1. tetragonal CdSb2O4 (P4_2/mbc): r²SCAN density 5.58 g/cm³, energy above competing phases 9 meV/atom, cohesive energy 3.88 eV/atom
2. tetragonal Sn2Co (I4/mcm): r²SCAN density 9.04 g/cm³, energy above competing phases 112 meV/atom, cohesive energy 3.64 eV/atom, states at Fermi level 0.29 per eV per atom